{"formula": "•Si≡C3 defect near the SiO2/4H-SiC(1-100) interface", "case": "0.3 Å into the 4H-SiC from interface 1", "xc": "HSE06", "remark": "one site in one model; this method failed its lab check", "thermodynamic transition level ε(+1/0) relative to the 4H-SiC valence band maximum [eV]": 1.57, "energy of the 4H-SiC CBM above the +1/0 transition level [eV]": 1.56, "+1/0 CTL referenced to the VBM of amorphous SiO2 [eV]": 3.72, "E_CBM(a-SiO2) − ε(+1/0) [eV]": 3.75, "thermodynamic transition level ε(0/-1) relative to the 4H-SiC valence band maximum [eV]": 2.95, "energy of the 4H-SiC CBM above the 0/-1 transition level [eV]": 0.18}